Calculated properties

B occupying a single Ru vacancy in CsCl-type RuSi, 0.2 Å below the mixed Ru–Si termination of the (110) surface, structural relaxation displaces boron from the site
functional: BEEF-vdW on rescaled rev-vdW-DF2 geometries
remark: the same calculation in rev-vdW-DF2 missed its lab check on pure metals
substitutional impurity formation energy (μ_B set by gaseous BH3 minus 3/2 H2, μ_Ru by bulk solid Ru): 1.52 eV
E_seg (vs. equivalent site 4.2 Å deep, negative when this site is preferred): -1.54 eV

single O-for-Pt substitution 1.0 Å under the terminating Si plane of PtSi(011), oxygen atom shifts off its nominal site on relaxing, crystal axes b < a < c
functional: BEEF-vdW on rescaled rev-vdW-DF2 geometries
remark: the same calculation in rev-vdW-DF2 missed its lab check on pure metals
O_Pt defect formation energy with chemical potentials from gas-phase H2O minus H2 for O and the elemental solid for Pt: 0.44 eV
E_seg (vs. equivalent site 4.0 Å deep, negative when this site is preferred): -0.87 eV